According to r2SCAN+rVV10, WMoS4 (#160) (+3% uniaxial strain along [11-20]) has a hole mass (harmonic mean over directions) of 0.579 m_e.